Calculated properties

When [MoO2F3(OH)]2- + HF = [MoO2F4]2- + H2O (aqueous) is calculated with r2SCAN-D4/SMD//B3LYP-D4 with 12 explicit outer waters (remark: not checked against measurements, and ωB97M-V/SMD's mean absolute error on binding constants is 1.8 log units), the log10 of the equilibrium constant at 25 °C is 1.9.